At the SevenNet-0 (machine-learned potential) level, BaPd2Ga (R-3m) shows a lowest zone-center optical phonon frequency (negative if imaginary) of 58.73 1/cm. At the PBEsol level, tetragonal Zr3Co2Cu (P4/mmm) shows a lowest zone-center optical phonon frequency (negative if imaginary) of 47.98 1/cm. At the PBEsol level, MoCoNi2 (Cmcm) shows a lowest zone-center optical phonon frequency (negative if imaginary) of 115.2 1/cm. According to Stillinger-Weber (force field), orthorhombic ordered Hg0.5Zn0.5Se0.5Te0.5 (Pmn21) has a lowest zone-center optical phonon frequency (negative if imaginary) of 41.75 1/cm. At the PET-OMat-S (machine-learned potential) level, orthorhombic BaSr2Zn4 (Immm) shows a lowest zone-center optical phonon frequency (negative if imaginary) of 55.61 1/cm. At the PET-OMat-S (machine-learned potential) level, orthorhombic Ca3Mg2Ga (Cmmm) shows a lowest zone-center optical phonon frequency (negative if imaginary) of 48.79 1/cm. At the PET-MAD-S 1.6 (machine-learned potential) level, orthorhombic Hf3SiN (Cmcm) shows a lowest zone-center optical phonon frequency (negative if imaginary) of 94.70 1/cm. According to PBEsol, orthorhombic PdAu4Al (Amm2) has a lowest zone-center optical phonon frequency (negative if imaginary) of 65.49 1/cm.